Calculated properties

Calculations on KAu2P (space group I-42d) (+1.5% biaxial strain in the (001) plane) with r²SCAN yield a hole effective mass (harmonic mean over directions) of 0.386 m_0, a strain energy per atom of 0.861 meV/atom and a mean biaxial stress (tension positive) of 0.322 GPa.
Calculations on β-KrF2 (space group P42/mnm) with mTASK yield a hole effective mass (harmonic mean over directions) of 2.692 m_0.
With TASK, we obtain for Bi2Cu2O2SSe (space group P4mm, tetragonal) a hole effective mass (harmonic mean over directions) of 0.753 m_0.
With EV93, we obtain for C6H5IN2 (space group P-1, triclinic) (under an applied pressure of 4 GPa) (remark: doubtful) a hole effective mass (harmonic mean over directions) of 2.786 m_0.
Calculations on ZnHgO2 (space group R-3m, rhombohedral) ((10-10) plane strained biaxially by -1.6%) with optB88-vdW (remark: doubtful: a label or description may not fit the structure that was computed) yield a hole effective mass (harmonic mean over directions) of 1.156 m_0.
With r²SCAN, we obtain for FeKSe2 (space group C2/c, monoclinic) a hole effective mass (harmonic mean over directions) of 1.047 m_0 and a largest on-site spin moment of 3.375 μB. Experiment gives it an ordered moment of 3 μB (for Fe, moment perpendicular to chain).
With rev-vdW-DF2, we obtain for SbSe2 (space group C2/m, monoclinic) (constrained to the AsSe2 lattice) (remark: doubtful: it relaxed to a cell whose proportions differ from the given one's by over 8%) a hole effective mass (harmonic mean over directions) of 0.189 m_0.
Calculations on BaLaNO (space group R3m) (-1.6% biaxial strain in the (0001) plane) with GGA-PBEsol yield a hole effective mass (harmonic mean over directions) of 1.038 m_0, a strain energy per atom of 6.047 meV/atom and a mean biaxial stress (tension positive) of -3.052 GPa.
With GGA-PBEsol, we obtain for Ag2S (space group Cmcm, orthorhombic) a hole effective mass (harmonic mean over directions) of 0.428 m_0, a polycrystalline shear modulus in the Voigt-Reuss-Hill approximation of 9.53 GPa, an E_VRH of 26.08 GPa, a Poisson's ratio νH in the Hill approximation of 0.369 and a longitudinal wave velocity of the polycrystalline aggregate of 2.542 km s⁻¹. When Ag2S (β) is measured, the hole mass is 0.23 m_e.
With r²SCAN+rVV10, we obtain for SnGe6Se3Te4 (space group R3m, rhombohedral) ((0001) plane strained biaxially by +1.5%) (remark: doubtful: two programs disagree under rev-vdW-DF2) a hole effective mass (harmonic mean over directions) of 1.240 m_0.
Calculations on CSe2 (space group P4_2/mnm, tetragonal) with TASK (remark: doubtful) yield a hole effective mass (harmonic mean over directions) of 1.184 m_0.
With r²SCAN, we obtain for ZnTe (strained +2.25% in shear between [110] and [001]) a hole effective mass (harmonic mean over directions) of 0.245 m_0, a strain energy per atom of 1.577 meV/atom and a shearing stress (τ) of 0.767 GPa. As measured, unstrained ZnTe (zincblende, F-43m) has a hole mass of 0.6 m_e.